1. In-Ga-Zn oxide (amorphous, 1:3:2 metal atomic ratio), Zn atom (bonded to 3 O at 1.83 to 1.99 Å), quenched structure 8, no defects: r2SCAN with semicore states (remark: such values missed their lab check; a learned potential made the glass) ⁶⁷Zn quadrupolar coupling constant C_Q 49.5 MHz
2. In-Ga-Zn oxide (amorphous, 5:1:6 metal atomic ratio), Zn atom (with a share of the trapped electrons; neighbours O at 1.90, 1.94 and 2.04 Å; nearest metal In at 2.53 Å; 2.26 Å from the defect) at interstitial H (charge -1; as a hydroxyl; nearest metals Zn at 2.3 Å, Zn at 2.4 Å, Zn at 2.5 Å, In at 2.5 Å and Zn at 2.8 Å): HSE06 on r2SCAN geometries (remark: such values missed their lab check; a learned potential made the glass; it may ionize in a larger cell; metals trap two of the electrons, and in HSE06 such forms are almost never as stable as charge +1) ⁶⁷Zn quadrupolar coupling constant C_Q 17.2 MHz, η (EFG) 0.45